According to Tersoff (force field), monoclinic GeSi3 (P2/m, no. 10) (-2.4% biaxial strain parallel to (100), zero out-of-plane strain) has a lowest optical phonon at the zone centre (negative if imaginary) of 136.6 cm⁻¹.